DFT results

We ran r2SCAN on Ti2N2O (space group I4/mmm) and found that its bulk modulus is 181 GPa.